We ran HSE06 ΔSCF on r2SCAN+rVV10 geometries on a surface O atom (bonded to H and Si, and to Sc of the adsorbate; 0.2 Å above the adsorbate-free surface's top heavy atom) beside intact adsorbed ScCp3 on (101) face of alpha-cristobalite SiO2 carrying 4.9 hydroxyls per square nanometre as single silanols (adsorbate coverage of 0.61 per nm²) (remark: its lab check passed, but had no case like this; partly dissociated, with a bond stretched by over 18%) and found that its O 1s core-electron binding energy (CEBE) from the adsorbate-free substrate's vacuum level on a scale anchored to one measured line is 538.93 eV and its O 1s relative binding energy (substrate line set to zero) is 0.98 eV.

When a surface O atom (bonded to H and Hf, and to Hf of the adsorbate; level with the adsorbate-free surface's top heavy atom; one of 2 alike) beside reacted Hf(NMe2)4 (turned into C8H25HfN4 (with H from the slab, on Hf and O)) on a-HfO2 (6.7 OH/nm²) (adsorbate coverage of 0.84 per nm²) is calculated with PBEsol ΔSCF on r2SCAN+rVV10 geometries (remark: its lab check passed, but had no case like this; one small patch, and a learned potential made the glass; other products may be lower), the O 1s core-electron binding energy (CEBE) from the adsorbate-free substrate's vacuum level on a scale anchored to one measured line is 536.26 eV and the O 1s relative binding energy (substrate line set to zero) is 1.74 eV.

When an O atom (in C13H17HfO; bonded to C and Hf; accepting an H bond from O) of the adsorbed product of the step O-H* + Hf(MeCp)2Me(OMe) → O-Hf(MeCp)2(OMe)* + CH4 on hydroxylated α-Al2O3(0001) surface with 15.3 bridging OH groups per nm² (adsorbate coverage of 0.73 per nm²) is calculated with HSE06 ΔSCF on r2SCAN+rVV10 geometries (remark: its lab check passed, but had no case like this; the product may have lower forms), the O 1s core-electron binding energy (CEBE) from the adsorbate-free substrate's vacuum level on a scale anchored to one measured line is 535.23 eV and the O 1s relative binding energy (substrate line set to zero) is 1.08 eV.